Simulation summary

crystal & symmetry & functional & result \\
\hline
Na2Pd(SeO4)2 & P-1, triclinic & DFT (r2SCAN) & ρ_calc 3.76 g/cm³; energy relative to the most stable decomposition products 11 meV per atom; cohesive energy (E_coh) 3.70 eV per atom \\
BaNi2(AsO4)2 & R-3 & DFT (r2SCAN) & ρ_calc 5.28 g/cm³; cohesive energy (E_coh) 4.81 eV per atom \\
CoTaN2 & P63/mmc & DFT (r2SCAN) & ρ_calc 11.14 g/cm³; cohesive energy (E_coh) 6.16 eV per atom; total density of states (TDOS) at EF 0.207 per eV per atom \\
rubidium cobalt oxide Rb2CoO3 & Cmcm, orthorhombic & r2SCAN+rVV10 & ρ_calc 4.76 g/cm³; energy relative to the most stable decomposition products 40 meV per atom; cohesive energy (E_coh) 4.00 eV per atom \\
CrVP2S6 & C2 & r2SCAN+rVV10 & ρ_calc 3.04 g/cm³; energy relative to the most stable decomposition products 52 meV per atom; cohesive energy (E_coh) 4.10 eV per atom \\
RbLiSi2O5 & P21212 & DFT (r2SCAN) & ρ_calc 3.02 g/cm³; energy relative to the most stable decomposition products 10 meV per atom; cohesive energy (E_coh) 5.67 eV per atom \\
Y-Pt-Ga compound YPt2Ga2 & P4/nmm, tetragonal & DFT (r2SCAN) & ρ_calc 11.26 g/cm³; cohesive energy (E_coh) 5.28 eV per atom; total density of states (TDOS) at EF 0.48 per eV per atom \\
lithium bismuth oxide LiBi3O6 & R3, rhombohedral & r2SCAN+D4 & ρ_calc 8.14 g/cm³; energy relative to the most stable decomposition products 115 meV per atom \\